DFT results

trigonal InSiTe3 [P-31m, No. 162]
functional: HSE
calculated bandgap energy: 0.8 eV

tetragonal CoGdC [P42/mmc, No. 131]
functional: r²SCAN
net magnetic moment μ: 0.0 Bohr magnetons per atom

tetragonal AlAgGeTe4 [I-4, No. 82]
functional: r²SCAN
volume per atom: 32 Å^3/atom

LiV3O3F7 [P1]
functional: r2SCAN+U
volume per atom: 12 Å^3/atom